DFT results

According to GGA-PBEsol, Ti on Al's site at the 1/2⟨110⟩ 60° dislocation in Al (Fm-3m) (Burgers vector 1/2⟨110⟩, line along ⟨110⟩, glide plane (111), one defect per 8.5 Å of line) has a shortest bond length of Ti at the dislocation core of 2.69 Å, a Löwdin atomic charge of Ti at the dislocation core of 0.46 e, a separation between the most favourable binding site and the centre of the dislocation core of 1.0 Å and a ΔV/V (Voronoi) of its most favorable site in the clean core of -1.8 %.
At the r²SCAN level, Ti substituting for Si at the C core of the Lomer edge dislocation in SiC (F-43m, cubic) (Burgers vector 1/2⟨110⟩, line along ⟨110⟩, glide plane (001), core structure: 5/7 ring, one defect per 12.3 Å of line) (remark: the crystal between the cell's cores is strongly sheared) shows a shortest interatomic distance from Ti in the bulk crystal (charge state 0) of 2.00 Å, a Lowdin charge of Ti, bulk defect in charge state 0 of 1.16 e and a ΔV_rel (bulk, q = 0) of 5.3 Å3.
According to r²SCAN, Ti interstitial in carbon-doped oxide (SiCOH) with CH3:Si = 2:3 (charge +2, mean over cells' lowest sites) (remark: this method missed its lab check; the glass is a bond-switching model) has a shortest interatomic distance from Ti of 2.18 Å.